First-principles data

* ordered Cd0.5Mg0.5Cl2 (space group C2/m): BLYP+D3 volume 23.7 Å³ per atom
* ScNiP (space group Pnma): PBE volume 14.0 Å³ per atom
* S2SnZn (space group R3m): rev-vdW-DF2 volume 24.8 Å³ per atom
* CaFe2O8Sb2Sr2 (space group I4/mmm): PBE+D3(BJ) volume 13.8 Å³ per atom